α-Al2O3 (R-3c, rhombohedral), mercury replacing aluminum (Hg_Al), charge +1, spin 1, about C3 symmetry, nucleus: O with 3 Al at 1.84 to 1.97 Å and 1 Hg at 2.06 Å, 2.06 Å from the atom with the most spin, mean of 3 alike by r²SCAN on HSE06 geometries (remark: in a test radical the isotropic part was over 25% off the all-electron value) -> isotropic ¹⁷O hyperfine coupling a -23.5 MHz, axial ¹⁷O hyperfine coupling b (A∥ = a + 2b) -18.9 MHz
zircon-type HfSiO4, nitrogen replacing oxygen paired with phosphorus replacing silicon (N_O–P_Si), charge -1, spin 1/2, about C1 symmetry, nucleus: O with 1 P at 1.55 Å and 2 Hf at 2.24 Å, 2.24 Å from the atom with the most spin by PBEsol on HSE06 geometries (remark: this charge is never the stable one; not a gapped ground state in this method) -> isotropic ¹⁷O hyperfine coupling a 5.31 MHz, axial ¹⁷O hyperfine coupling b (A∥ = a + 2b) -0.51 MHz, quadrupole coupling eQVzz/h of ¹⁷O -4.86 MHz, net spin on the atom (in its Voronoi cell) 0.030 electrons
monoclinic HfO2, tungsten replacing hafnium paired with zirconium replacing hafnium (W_Hf–Zr_Hf), charge +1, spin 1/2, about C1 symmetry, nucleus: O with 1 W at 2.09 Å and 3 Hf at 2.19 to 2.31 Å, 2.09 Å from the atom with the most spin by r²SCAN on HSE06 geometries (remark: in a test radical the isotropic part was over 25% off the all-electron value) -> isotropic ¹⁷O hyperfine coupling a -4.33 MHz, axial ¹⁷O hyperfine coupling b (A∥ = a + 2b) -5.75 MHz
rutile TiO2, cobalt replacing titanium (Co_Ti), charge 0, spin 1/2, about C1 symmetry, nucleus: O with 3 Ti at 1.92 to 2.01 Å, 4.05 Å from the atom with the most spin by HSE06 (remark: a lower, rearranged state exists) -> isotropic ¹⁷O hyperfine coupling a -0.44 MHz, axial ¹⁷O hyperfine coupling b (A∥ = a + 2b) -0.54 MHz, net spin on the atom (in its Voronoi cell) 0.002 electrons, net p spin on the atom (in its PAW sphere) 0.002 electrons
β-Ga2O3, beryllium replacing gallium paired with silicon replacing gallium (Be_Ga–Si_Ga), charge +1, spin 1/2, on the Ga site with 4 O at a mean 1.84 Å and the Ga site with 4 O at a mean 1.84 Å, about Cs symmetry, nucleus: O with 1 Be at 2.04 Å and 2 Ga at 2.06 Å, with the most spin by r²SCAN on HSE06 geometries (remark: in a test radical the isotropic part was over 25% off the all-electron value) -> isotropic ¹⁷O hyperfine coupling a -102 MHz, axial ¹⁷O hyperfine coupling b (A∥ = a + 2b) -124 MHz
hafnium zirconium oxide (HfZrO4) (Pc, monoclinic), magnesium replacing hafnium paired with titanium replacing hafnium (Mg_Hf–Ti_Hf), polar orthorhombic phase, Hf and Zr in alternate (001) planes, charge -1, spin 1/2, about C1 symmetry, nucleus: O with 2 Zr at 2.04 to 2.15 Å and 1 Hf at 2.15 Å, 2.81 Å from the atom with the most spin by HSE06 (remark: this charge is never the stable one) -> isotropic ¹⁷O hyperfine coupling a -5.06 MHz, axial ¹⁷O hyperfine coupling b (A∥ = a + 2b) -4.12 MHz, quadrupole coupling eQVzz/h of ¹⁷O 2.17 MHz, field-gradient asymmetry η 0.78, net spin on the atom (in its Voronoi cell) 0.021 electrons, net s spin on the atom (in its PAW sphere) 0.001 electrons
rutile SnO2 (P42/mnm), Cr on Sn's site, charge +2, spin 1, about C2v symmetry, nucleus: O with 1 Cr at 1.88 Å and 2 Sn at 2.13 to 2.16 Å, 1.88 Å from the atom with the most spin, mean of 4 alike by PBEsol on HSE06 geometries -> isotropic ¹⁷O hyperfine coupling a 0.23 MHz, axial ¹⁷O hyperfine coupling b (A∥ = a + 2b) -1.16 MHz, net spin on the atom (in its Voronoi cell) 0.013 electrons
cubic Y2O3 (Ia-3, cubic), zinc replacing yttrium (Zn_Y), charge -2, spin 1/2, on the Y site with 6 O at a mean 2.28 Å, about C1 symmetry, nucleus: O with 4 Y at 2.22 to 2.29 Å, 3.67 Å from the atom with the most spin by r²SCAN on HSE06 geometries (remark: this charge is never the stable one; in a test radical the isotropic part was over 25% off the all-electron value) -> isotropic ¹⁷O hyperfine coupling a -18.7 MHz, axial ¹⁷O hyperfine coupling b (A∥ = a + 2b) -4.24 MHz
magnesium oxide (MgO), fluorine replacing oxygen paired with titanium replacing magnesium (F_O–Ti_Mg), charge 0, spin 3/2, about Cs symmetry, nucleus: O with 5 Mg at 2.05 to 2.11 Å and 1 Ti at 2.23 Å, 2.23 Å from the atom with the most spin by HSE06 -> isotropic ¹⁷O hyperfine coupling a -2.12 MHz, axial ¹⁷O hyperfine coupling b (A∥ = a + 2b) 0.68 MHz, quadrupole coupling eQVzz/h of ¹⁷O -0.27 MHz, field-gradient asymmetry η 0.41, net spin on the atom (in its Voronoi cell) 0.043 electrons, net s spin on the atom (in its PAW sphere) 0.001 electrons
rutile GeO2, palladium replacing germanium (Pd_Ge), charge -1, spin 1/2, about C2h symmetry, nucleus: O with 2 Ge at 1.84 to 1.86 Å and 1 Pd at 1.99 Å, 1.99 Å from the atom with the most spin, mean of 2 alike by PBEsol on HSE06 geometries -> isotropic ¹⁷O hyperfine coupling a -31.6 MHz, axial ¹⁷O hyperfine coupling b (A∥ = a + 2b) -5.38 MHz, quadrupole coupling eQVzz/h of ¹⁷O 8.71 MHz, net spin on the atom (in its Voronoi cell) 0.031 electrons
monoclinic ZrO2 (P21/c), Cl on O's site next to Ta on Zr's site, charge +1, spin 1/2, on the O site with 3 Zr at a mean 2.09 Å, about C1 symmetry, nucleus: O with 2 Zr at 2.08 to 2.11 Å and 1 Ta at 2.10 Å, 2.1 Å from the atom with the most spin by HSE06 -> isotropic ¹⁷O hyperfine coupling a 2.25 MHz, axial ¹⁷O hyperfine coupling b (A∥ = a + 2b) -4.90 MHz, quadrupole coupling eQVzz/h of ¹⁷O -2.48 MHz, field-gradient asymmetry η 0.68, net spin on the atom (in its Voronoi cell) 0.050 electrons, net p spin on the atom (in its PAW sphere) 0.011 electrons
4H-SiC, magnesium replacing silicon paired with oxygen replacing carbon (Mg_Si–O_C), 4H polytype, charge +1, spin 1/2, on the hexagonal site of C and the quasi-cubic site of Si, about C1 symmetry, nucleus: O with 3 Si at 1.91 to 1.92 Å and 1 Mg at 2.09 Å, part of the defect, 3.49 Å from the atom with the most spin by r²SCAN on HSE06 geometries (remark: in a test radical the isotropic part was over 25% off the all-electron value) -> isotropic ¹⁷O hyperfine coupling a 1.16 MHz, axial ¹⁷O hyperfine coupling b (A∥ = a + 2b) -0.49 MHz
quartz (SiO2) (P3_221, trigonal), iridium interstitial (Ir_i), charge 0, spin 1/2, about C1 symmetry, nucleus: O with 2 Si at 1.61 Å, 3.35 Å from the atom with the most spin by PBEsol on HSE06 geometries -> isotropic ¹⁷O hyperfine coupling a -3.62 MHz, axial ¹⁷O hyperfine coupling b (A∥ = a + 2b) -0.59 MHz, quadrupole coupling eQVzz/h of ¹⁷O -4.96 MHz, net spin on the atom (in its Voronoi cell) 0.003 electrons